Simulation summary

We ran r2SCAN ΔSCF on a Zn atom (neighbours O at 1.93, 1.96, 2.17 and 2.38 Å; H at 1.66 Å; nearest metal In at 2.65 Å; 1.66 Å from the defect) at an O vacancy holding one H (charge -1; as H on metal; the missing O was bonded to 1 In, 1 Ga and 1 Zn; nearest metals Zn at 1.6 Å, In at 2.0 Å, Ga at 2.5 Å, Zn at 3.1 Å and Zn at 3.5 Å) in a-InGaZnO4 (cooling rate 270 K/ps) (remark: not checked against measurements; a learned potential made the glass; it may ionize in a larger cell; metals trap two of the electrons, and in HSE06 such forms are almost never as stable as charge +1; includes a lasting rearrangement of the glass; without the cell's charged background, about 0.2 eV higher per unit of positive charge) and found that its Zn 2p chemical shift in binding energy, referenced to the average of all Zn sites in the defect-free film is 0.23 eV.